DFT results

Cu3Te2 (Cmcm) by PET-OMat-S (machine-learned potential) -> formation energy 0.03 eV per atom
Al5Pt4Ge (Cmmm) by PBEsol+SOC (remark: doubtful: it includes the strain energy of another functional's geometry) -> formation energy -0.66 eV per atom
PoCl2 (Fm-3m) by PBEsol+SOC -> formation energy -0.51 eV per atom
eta-Cu2In (P63/mmc) by r2SCAN -> formation energy 0.06 eV per atom; vs observed: formation enthalpy -24 kJ/mol, or -0.0829 eV/atom (η)
Cr3W (Immm) by RPA@r2SCAN -> formation energy 0.07 eV per atom
Pt2Sn2VSe10 (P-3m1) by rev-vdW-DF2 -> formation energy -0.39 eV per atom
AgCdSbS4 (P1) by r2SCAN -> formation energy -0.24 eV per atom
CoTi7 (Im-3m) by RPA@r2SCAN -> formation energy 0.07 eV per atom
ScAuO2 (R-3m) by PBEsol -> formation energy -2.27 eV per atom
SnHg2SiAs4 (I-42m) by SCAN (remark: doubtful: it includes the strain energy of another functional's geometry) -> formation energy 0.02 eV per atom
Ni2Ba3O5 (Immm) by r2SCAN -> formation energy -2.14 eV per atom
Au3Ge (I4/mmm) by r2SCAN -> formation energy 0.13 eV per atom
La2RhPdB2N2 (C2) by PBEsol (remark: doubtful: it relaxed to a cell whose proportions differ from the given one's by over 8%) -> formation energy -1.14 eV per atom
Ba2BiNbO6 (P-1) by r2SCAN (remark: doubtful: it includes the strain energy of another functional's geometry) -> formation energy -2.74 eV per atom
Cu2Pb3SSe4 (R3m) by PET-OMat-S (machine-learned potential) -> formation energy -0.27 eV per atom
CuBa2Cl6 (I4/mmm) by TPSS (remark: doubtful: it includes the strain energy of another functional's geometry) -> formation energy -1.87 eV per atom